First-principles data

vdW-DF-C09 predicts that Sn7C (space group P-4m2) has a DOS within ~0.4 eV of EF of 0.269 states/eV per atom.
PET-MAD-S 1.6 (machine-learned potential) gives Ca2Nb2SnGe (space group Cmcm) a shear sound speed (polycrystalline) of 2.665 km/s and a Debye temperature derived from elastic moduli of 307.4 K.